{"formula": "clean W(110) surface", "case": "reaction triazole → C2H2N3* + H* (by C-H scission; triazole = 1,2,4-triazole), 10 Pa gas pressure, 1.13 nm² cell", "xc": "transition-state theory on optB88-vdW//r2SCAN+rVV10", "remark": "r2SCAN+rVV10 missed its lab check on sticking probabilities; a higher saddle may lie on the way; an upper limit; no saddle was found", "log10 of the reactive sticking probability at 250 °C": 0.0}
{"formula": "amorphous mixed oxide of indium, gallium and zinc in the atomic proportions 1:4:1", "case": "O atom (bonded to 1 In and 2 Ga at 1.83 to 2.25 Å), defect-free quenched configuration #1", "xc": "HSE06 on r2SCAN geometries", "remark": "such values missed their lab check; a learned potential made the glass", "¹⁷O quadrupole coupling C_Q (eQV_zz/h) [MHz]": 5.49}